Calculated properties

a-InGaZnO4 at a low density of 5.24 g/cm³, O atom (bonded to 3 In and 1 Zn; 3.86 Å from the defect) at an O vacancy holding one H (charge +1; as H on metal; the missing O was bonded to 2 In, 1 Ga and 1 Zn; nearest metals Ga at 1.8 Å, Zn at 2.0 Å, In at 2.5 Å, In at 3.1 Å and In at 3.7 Å); r2SCAN (remark: such values missed their lab check; a learned potential made the glass); quadrupole coupling C_Q of ¹⁷O 2.43 MHz; field-gradient asymmetry η 0.51
Br2 adsorbed on the hydroxylated monoclinic ZrO2 (-111) surface (4.5 bridging OH/nm²), not dissociated, surface concentration 0.75E14 cm-2; rev-vdW-DF2//r2SCAN+rVV10 (remark: not checked against measurements; a bond of the surface opens); adsorption energy (negative if bound) -0.80 eV
the reaction cyclo[CH2CH2CH2CH2CH2CH]* → cyclo[CH2CH2CH2CH2CHCH]* + H* on Al-terminated γ-TiAl(110); harmonic transition-state theory on r2SCAN+rVV10//rev-vdW-DF2 (remark: the same calculation in rev-vdW-DF2 missed its lab check on barriers; the slab's lower magnetic state isn't used); log10 of the forward rate constant in s⁻¹ (200 °C) 3.2; log10 of the forward rate constant in s⁻¹ (300 °C) 5.0; log10 of the forward rate constant in s⁻¹ (400 °C) 6.3; log10 of the backward rate constant in s⁻¹ (300 °C, per site at unit coverages) 1.7
SiO2 on Si0.5Ge0.5(001) strained to Si, Si dangling bond (backed by two Si and one Ge, a model of the Pb1 centre) near the interface, 1.0 Å into the Si0.5Ge0.5 from interface 1, total charge 0, reaction: Si-H → bare Si + H in a nearby bond; r2SCAN + harmonic transition-state theory (remark: one path at one site in one model; only H's modes are counted; no tunnelling; the same calculation in HSE06 missed its lab check); kinetic isotope effect on the forward rate, hydrogen over deuterium (at 125 °C) 1.9; kinetic isotope effect on the forward rate, hydrogen over deuterium (at 400 °C) 1.6; kinetic isotope effect on the reverse rate, hydrogen over deuterium (at 125 °C) 1.8; kinetic isotope effect on the reverse rate, hydrogen over deuterium (at 400 °C) 1.6
CrB-type GeY, r2SCAN-optimized geometry with lattice parameters c < a < b; r2SCAN + Boltzmann transport with a constant mean free path (remark: this method missed its lab check; so anisotropic that a polycrystal's value can lie far from the mean); apparent carrier density from the size of the mean Hall coefficient at 295 K 2.56 ×10²² cm⁻³; Hall mobility at 295 K per nm of mean free path 1.33 cm²/(V s)
LuCoC2 (Amm2), r2SCAN structure, axes a < b < c; LAK; ballistic conductance per area (across the (001) plane) 0.255 ×10¹⁵ S/m²; ballistic conductance per area (across the (100) plane) 0.468 ×10¹⁵ S/m²; ballistic conductance per area (across the (010) plane) 0.239 ×10¹⁵ S/m²; ballistic conductance per area (across the (110) plane) 0.410 ×10¹⁵ S/m²; ballistic conductance per area (across the (101) plane) 0.430 ×10¹⁵ S/m²; ballistic conductance per area (across the (011) plane) 0.277 ×10¹⁵ S/m²
gaseous CrO2Br2⁺, doublet, rearranged, cation of: dibromodioxochromium; ωB97X-D3(BJ); Hirshfeld charge on the Cr atom 0.76 e; least positive Hirshfeld charge on one O atom -0.18 e; most positive Hirshfeld charge on one O atom -0.13 e; least positive Hirshfeld charge on one Br atom 0.11 e; most positive Hirshfeld charge on one Br atom 0.44 e; Hirshfeld spin population on the Cr atom 1.23
gas-phase ion-pair formation e⁻ + Mo(NtBu)2Me2 → Mo(NtBu)Me2⁻ + NtBu⁺ (rearranged) + e⁻; B2GP-PLYP-D3(BJ)//ωB97X-D3(BJ) (remark: not checked against measurements; a ground state's spin is unsure); thermochemical threshold energy at 0 K 10.91 eV